* α-cristobalite SiO2(101) with 4.9 single silanols per nm², Cl atom (in Cl2Si; bonded to Si; accepting an H bond from O; one of 2 alike) of the adsorbed product of the step O-H* + O-SiCl3* → (O)2SiCl2* + HCl (earlier: SiCl4 binds at O-H and loses Cl as HCl), coverage 0.61 per nm²: r2SCAN on r2SCAN+rVV10 geometries (remark: the product may have lower forms) ground-state QTAIM charge of Cl -0.73 e, final-state Bader charge of Cl, including the core-hole charge 0.05 e, extra electrons in the adsorbate's Bader volumes with the core hole relative to the ground state (overestimate of charge transfer) 0.15
* fluorinated ZnO(10-10) surface of wurtzite, 11.9 F per nm², Cl atom (bonded to 2 Zn of the surface) of reacted HCl (split into Cl (on Zn) and H (on O)), adsorbed at a surface density of 0.75 × 10¹⁴ per cm²: r2SCAN on r2SCAN+rVV10 geometries (remark: the surface is metastable, as it has a lower form; other products may be lower) ground-state QTAIM charge of Cl -0.58 e, final-state Bader charge of Cl, including the core-hole charge 0.09 e, extra electrons in the adsorbate's Bader volumes with the core hole relative to the ground state (overestimate of charge transfer) 0.33